Simulation summary

Formula & Space group & System & Theory & Remark & Substitutional energy [eV] \\
\hline
lithium aluminate & #92 & Zn$_\text{Li}$ defect, on 1 of 8 sublattice sites & rVV10 & - & 4.07 \\
AlB2-type yttrium diboride & #191 & N$_\text{B}$ defect, -1% (0001) epitaxial strain, dopant fraction 1/16 & PBE & - & 0.23 \\
ZrTi$_2$N$_3$ & #12 & Hf$_\text{Zr}$ defect, on 1 of 5 sublattice sites & vdW-DF-cx & doubtful: it includes the strain energy of another functional's geometry & -0.08 \\
Sn$_2$GeSi & #160 & Ga$_\text{Sn}$ defect (next to 1 Ge and 3 Si), on 1 of 14 sublattice sites & PBE+D3(BJ) & doubtful: it includes the strain energy of another functional's geometry & -0.02 \\